Computed values

When a freestanding sheet of TlGaSeTe is calculated with DFT-PBEsol, the mean NN distance is 2.638 Å, the distance between the outermost atomic planes is 5.260 Å, the cell length a is 4.039 Å and the average Tl-site bond length (4 nearest neighbors) is 2.780 Å.